amorphous InGaZnO4 of low density (5.53 g/cm³), 12 O atoms (those within 4 Å of the defect) at interstitial H (charge -1; as H on metal; nearest metals In at 1.9 Å, In at 2.3 Å, Ga at 3.2 Å, In at 3.2 Å and In at 3.3 Å) by r2SCAN (remark: not checked against measurements; a learned potential made the glass; usually not the lowest form at this charge; without the cell's charged background, about 0.2 eV higher per unit of positive charge) -> initial-state ⟨E_B(defect) − E_B(no defect)⟩ for the O 1s level of the same atoms -0.11 eV